DFT results

Hf₃NbO₈ (Cmmm) by LAK (remark: doubtful) → DOS within ~0.4 eV of E_F 0.342 states/eV per atom